DFT results

crystal; case; method; remark; result
Bi in place of Ge or Si at the interface of SiO2 on Si0.5Ge0.5(001); 0.81×10¹⁴ per cm²; r2SCAN; "includes band bending; an idealized interface; this method failed its lab check"; dopant-induced potential step at the SiO2/Si0.5Ge0.5 interface (positive when SiO2 bands rise relative to Si0.5Ge0.5) -0.24 eV
sillenite-type Bi12GeO20(110) deposited on cubic perovskite RbGeI3(110); -; r2SCAN+rVV10; -; "work of separation 0.27 J m⁻²; minimum interfacial distance 2.78 angstrom; interfacial dipole shift -0.68 eV"
CuZn–diamond(111) interface; -; r2SCAN with HSE06 band edges; this method failed its lab check; "barrier height Φ_Bn 4.76 eV; barrier height Φ_Bp 0.53 eV"
VRh3 on N-terminated diamond(001); -; r2SCAN with HSE06 band edges; this method failed its lab check; "barrier height Φ_Bn 2.70 eV; barrier height Φ_Bp 2.59 eV"